DFT results

Formula & Symmetry & expt. & Theory & Result \\
\hline
rhombohedral ClHo₅O₇ & R3̄m & - & r2SCAN+D4 & density 8.64 g/cm³; energy above competing phases 39 meV/atom \\
tetragonal Rh₉Ti & P4/m & - & r2SCAN meta-GGA & density 11.70 g/cm³; energy above competing phases 27 meV/atom; cohesive energy 5.62 eV/atom; states at Fermi level 1.06 per eV per atom \\
orthorhombic Ag₂Se₄SnSr & I222 & - & r2SCAN+rVV10 & density 5.79 g/cm³; energy above competing phases 7 meV/atom; cohesive energy 3.62 eV/atom \\
triclinic GeI₃Na & P1 & - & r2SCAN+rVV10 & density 4.39 g/cm³; energy above competing phases 42 meV/atom; cohesive energy 2.64 eV/atom \\
PtNbNBr4 & C2 & - & r2SCAN+rVV10 & density 5.69 g/cm³; cohesive energy 3.89 eV/atom \\
tetragonal AlCrTe₂ & I4̄2d & - & r2SCAN+rVV10 & density 4.65 g/cm³; energy above competing phases 162 meV/atom; cohesive energy 3.42 eV/atom \\
hexagonal HfRhSb & P6₃mc & - & r2SCAN meta-GGA & density 11.39 g/cm³; energy above competing phases 220 meV/atom; cohesive energy 5.63 eV/atom; states at Fermi level 0.10 per eV per atom \\
rhombohedral C₂TiW & R3̄m & - & r2SCAN meta-GGA & density 10.42 g/cm³; cohesive energy 7.47 eV/atom; states at Fermi level 0.285 per eV per atom \\
monoclinic CuInMnSe₂ & Cm & - & r2SCAN meta-GGA & density 5.72 g/cm³; energy above competing phases 142 meV/atom; cohesive energy 3.42 eV/atom \\
monoclinic S₃Ti & P2₁/m & density 3.25 g/cm³ (x-ray) & r2SCAN+rVV10 & density 3.22 g/cm³; energy above competing phases -25 meV/atom; cohesive energy 4.70 eV/atom \\
orthorhombic Ga₈Pa₃Tc₃ & Immm & - & r2SCAN meta-GGA & density 10.12 g/cm³; energy above competing phases 33 meV/atom; cohesive energy 4.76 eV/atom; states at Fermi level 0.50 per eV per atom \\
4H-Br₂Cd & - & Br2Cd (R-3m): cohesive energy 2.25 eV per atom (heats of formation); Br2Cd (hexagonal): density 5.19 g/cm³ (298 K) & r2SCAN+rVV10 & density 5.24 g/cm³; energy above competing phases -110 meV/atom; cohesive energy 2.48 eV/atom \\
hexagonal AlC₂PTi₄ & P6̄m2 & - & DFT (PBEsol) & density 4.38 g/cm³; states at Fermi level 0.53 per eV per atom \\
rhombohedral Ba₂HfO₆Po & R3̄ & - & r2SCAN meta-GGA & density 7.99 g/cm³; energy above competing phases 20 meV/atom; cohesive energy 5.75 eV/atom \\
tetragonal Cl₄Pu & I4₁/amd & - & r2SCAN+rVV10 & density 5.02 g/cm³; energy above competing phases 36 meV/atom; cohesive energy 3.91 eV/atom \\
orthorhombic O₄Rb₄SrZn & I222 & - & r2SCAN meta-GGA & density 4.40 g/cm³; cohesive energy 3.33 eV/atom \\
orthorhombic Cl₃FInK & Pmmn & - & r2SCAN meta-GGA & density 2.75 g/cm³; cohesive energy 3.31 eV/atom \\
Ba2PdTiO6 & Fm-3m & - & r2SCAN+rVV10 & density 6.87 g/cm³; energy above competing phases 27 meV/atom; cohesive energy 5.67 eV/atom \\
monoclinic ClCuSeTe & P2₁/c & - & r2SCAN+D4 & density 5.01 g/cm³; energy above competing phases -23 meV/atom \\
tetragonal BaGePt₃ & P4mm & - & r2SCAN meta-GGA & density 12.97 g/cm³; energy above competing phases -14 meV/atom; cohesive energy 5.36 eV/atom; states at Fermi level 0.20 per eV per atom \\
orthorhombic AlGaMg & Pnma & - & DFT (PBE) & density 3.55 g/cm³; energy above competing phases 0 meV/atom; cohesive energy 2.62 eV/atom; states at Fermi level 0.31 per eV per atom \\
monoclinic O₆PbSn₂ & Cm & - & r2SCAN meta-GGA & density 7.45 g/cm³; energy above competing phases 69 meV/atom; cohesive energy 4.43 eV/atom \\
MgGa2 & Pnma & - & r2SCAN meta-GGA & density 4.97 g/cm³; cohesive energy 2.52 eV/atom; states at Fermi level 0.333 per eV per atom \\
triclinic Ag₂CoF₆Li & P1̄ & - & r2SCAN+U & density 5.02 g/cm³ \\